DFT results

formula  space group  case  theory  E_surf [J/m²]
LuNi₂B₂C (100)  I4/mmm  6.9 Å thick  SevenNet-l3i5 (machine-learned potential)  1.8
ordered W₀.₆Mo₀.₄ (010)  Fmmm  6.7 Å thick  PET-OMat-S (machine-learned potential)  3.1